{"formula": "AgPbSn", "sg": "Fmmm", "case": "(110) facet, 4.9 Å thick film", "xc": "DFT (PBEsol)", "surface formation energy [J/m2]": 0.56}
{"formula": "NiAgIn", "sg": "P3m1", "case": "(11-20) surface, 4.4 Å film", "xc": "MACE-MPA-0 (machine-learned potential)", "surface formation energy [J/m2]": 0.76}
{"formula": "WCrGe2Si2", "sg": "Amm2", "case": "(010) facet, 4.6 Å thick film", "xc": "r2SCAN meta-GGA", "remark": "doubtful", "surface formation energy [J/m2]": 1.85}
{"formula": "TiNbSi4", "sg": "F222", "case": "(110) surface, 8.3 Å film", "xc": "DFT (PBEsol)", "surface formation energy [J/m2]": 2.66}
{"formula": "Li2MgZrO4", "sg": "I-4m2", "case": "(100) facet, 10.5 Å thick film", "xc": "r2SCAN meta-GGA", "surface formation energy [J/m2]": 1.04}
{"formula": "ordered Na0.75Li0.25S", "sg": "P-6m2", "case": "(11-20) facet, 8.6 Å thick film", "xc": "SevenNet-l3i5 (machine-learned potential)", "surface formation energy [J/m2]": 0.30}
{"formula": "Au2InSn", "sg": "Pmn21", "case": "(100) facet, 6.1 Å thick film", "xc": "DFT (PBE)", "remark": "doubtful: it includes the strain energy of another functional's geometry", "surface formation energy [J/m2]": 0.72}
{"formula": "CSi7", "sg": "Cm", "case": "(010) facet, 3.6 Å thick film", "xc": "PET-OMat-S (machine-learned potential)", "surface formation energy [J/m2]": 0.99}
{"formula": "rock-salt CsCl", "sg": "Fm-3m", "case": "(001) surface, 13.8 Å film", "xc": "r2SCAN+D3(BJ)", "remark": "doubtful: it includes the strain energy of another functional's geometry", "surface formation energy [J/m2]": 0.15}
{"formula": "RbO", "sg": "Immm", "case": "(100) facet, 6.2 Å thick film", "xc": "DFT (PBE)", "surface formation energy [J/m2]": 0.43}
{"formula": "MgZn2O3", "sg": "P3m1", "case": "(11-20) facet, 8.0 Å thick film", "xc": "PET-OMAD-S (machine-learned potential)", "surface formation energy [J/m2]": 1.17}
{"formula": "rutile-type silicon dioxide", "case": "(001) facet, 6.7 Å thick film", "xc": "DFT (PBEsol)", "surface formation energy [J/m2]": 2.99, "experiment": "SiO2 (phase not stated): mean surface energy = 0.2577 J/m² (powder, filler surface in air, sum of dispersion and polar components, gravimetric wetting measurement)"}
{"formula": "TiMnSi2", "sg": "Pmn21", "case": "(100) facet, 5.6 Å thick film", "xc": "DFT (PBEsol)", "surface formation energy [J/m2]": 2.07}
{"formula": "CoCu", "sg": "P-6m2", "case": "(11-20) facet, 6.1 Å thick film", "xc": "r2SCAN meta-GGA", "remark": "doubtful: it includes the strain energy of another functional's geometry", "surface formation energy [J/m2]": 2.15}
{"formula": "ordered Cd0.5Zn0.5Te", "sg": "R3m", "case": "(11-20) facet, 6.6 Å thick film", "xc": "PET-MAD-S 1.6 (machine-learned potential)", "surface formation energy [J/m2]": 0.32}
{"formula": "TaZrCu", "sg": "I4mm", "case": "(100) facet, 5.8 Å thick film", "xc": "PET-MAD-S 1.6 (machine-learned potential)", "surface formation energy [J/m2]": 2.12}